crystal; case; theory; remark; result
gaseous GaMe(iBu)⁻; singlet, anion of: isobutyl(methyl)gallium; ωB97X-D3(BJ); -; "shortest Ga-C distance (center to ligand) 2.088 Å; longest Ga-C distance (center to ligand) 2.093 Å; C-Ga-C angle 95 degrees"
gaseous GaMe2(OtBu)⁻; doublet, anion of: (tert-butoxo)dimethylgallium; ωB97X-D3(BJ); the ion is at best metastable; "shortest Ga-C distance (center to ligand) 2.023 Å; longest Ga-C distance (center to ligand) 2.036 Å; Ga-O distance 1.904 Å; C-Ga-C angle 112 degrees; smallest C-Ga-O angle 102 degrees; largest C-Ga-O angle 109 degrees"